When CeReB4(010) in Pbam (outermost layer 2 B, subsurface Ce) is calculated with r2SCAN, the work function φ is 3.74 eV.

When the (001) surface of La4ZnGa3 in I4/mmm (ending in half a plane of ZnGa over 2 La) is calculated with r2SCAN, the work function φ is 3.93 eV.

We ran r2SCAN on alpha-PdSn2(001) (outermost layer half a plane of Pd, subsurface 2 Sn) and found that its work function φ is 4.18 eV.

We ran r2SCAN on skutterudite YRu4P12(211) (outermost layer Ru (out of YRu2), subsurface P) and found that its work function φ is 4.42 eV.

We ran r2SCAN on HfZrAu(001) in I4mm (outermost layer Au, subsurface Hf) and found that its work function φ is 4.60 eV.

When the (10-11) surface of Ba7Al(BO3)6 in R-3 (ending in O over BaO (out of BaO2) and B) is calculated with r2SCAN, the work function φ is 4.42 eV.

We ran r2SCAN on the (111) surface of B2 YZn in Pm-3m (ending in Zn over Y) and found that its work function φ is 3.67 eV.

When Mn2Au5(112) in C2/m (outermost layer Mn2Au5, subsurface Mn2Au5) is calculated with r2SCAN, the work function φ is 4.77 eV.

When MgNb2O4(110) in Pbcm (outermost layer Nb2O, subsurface 3 O) is calculated with r2SCAN, the work function φ is 3.69 eV.

When NdNiAl4(100) in Cmcm (outermost layer NdNiAl4, subsurface NdNiAl4) is calculated with r2SCAN, the work function φ is 4.10 eV.

When Ca2RhCuGa(011) in Imm2 (outermost layer Ca, subsurface Rh) is calculated with r2SCAN, the work function φ is 3.08 eV.

When YGe(001) in I41/amd (outermost layer Y, subsurface Ge) is calculated with r2SCAN, the work function φ is 2.55 eV.

When the (110) surface of VRh in Cmmm (ending in V over Rh) is calculated with r2SCAN, the work function φ is 4.71 eV.

When gamma′-Cu3Al(100) (outermost layer Cu3Al, subsurface Cu3Al) is calculated with r2SCAN, the work function φ is 4.89 eV.

We ran r2SCAN on the (101) surface of YRu4B4 in I41/acd (ending in B over Ru, Ru and B) and found that its work function φ is 4.33 eV.

We ran r2SCAN on hexagonal iron monogermanide(10-10) (outermost layer FeGe, subsurface Ge) and found that its work function φ is 4.47 eV.

We ran r2SCAN on the (101) surface of CaCu4Al8 in I4/mmm (ending in Al over CaCu2Al2) and found that its work function φ is 4.03 eV.

We ran r2SCAN on beta-TiFeH(001) in Pmma (outermost layer Ti, subsurface Fe) and found that its work function φ is 4.43 eV.

When Co6GaAl5(021) in Cmmm (outermost layer half a plane of Co, subsurface Ga) is calculated with r2SCAN, the work function φ is 4.51 eV.

When CoPd7(101) in I4/mmm (outermost layer Pd, subsurface Co) is calculated with r2SCAN, the work function φ is 4.68 eV.

When MoSn2(10-10) in P6222 (outermost layer half a plane of Mo2Sn4, subsurface Sn) is calculated with r2SCAN, the work function φ is 4.32 eV.

We ran r2SCAN on FeCoSn4(110) in I422 (outermost layer 2 Sn, subsurface Sn and FeCo) and found that its work function φ is 4.34 eV.

We ran r2SCAN on the (0001) surface of Sr3Ag2 in R-3 (ending in Sr over 3 Sr) and found that its work function φ is 2.61 eV.

We ran r2SCAN on Ho2SbO2(001) in I4/mmm (outermost layer Ho, subsurface 2 O) and found that its work function φ is 3.98 eV.

We ran r2SCAN on Ca4Ag3Sn(0001) in R-3m (outermost layer half a plane of Ag, subsurface Ca, Ag, Ca and Sn) and found that its work function φ is 2.79 eV.

We ran r2SCAN on CaAgAs(10-10) in P-62m (outermost layer half a plane of CaAgAs, subsurface Ag) and found that its work function φ is 3.35 eV.

We ran r²SCAN+rVV10 on the (10-11) surface of rhombohedral Bi in R-3m (ending in Bi over Bi) and found that its work function φ is 4.36 eV. As measured, Bi (R-3m) has a work function of 4.4 eV (average over several experimental determinations).

When CaIrGe3(101) in I4mm (outermost layer Ge, subsurface Ge and Ir) is calculated with r2SCAN, the work function φ is 4.59 eV.

When the (001) surface of Zr3Fe in C2/m (ending in Zr over Fe) is calculated with r2SCAN, the work function φ is 3.01 eV.

We ran r2SCAN on NiGa5(101) in I4/mcm (outermost layer half a plane of Ga, subsurface Ga, Ni, Ga, 3 Ga and Ga) and found that its work function φ is 4.39 eV.

We ran r2SCAN on Zr13S24(001) in P-1 (outermost layer S (out of 4 S), subsurface half a plane of Zr, 3 S (out of 4 S), 2 Zr, 4 S, 2 Zr, 4 S and 3 Zr) and found that its work function φ is 4.82 eV.

When the (001) surface of Mn3Ge5 in P-4n2 (ending in Mn over 2 Ge) is calculated with r2SCAN, the work function φ is 4.23 eV.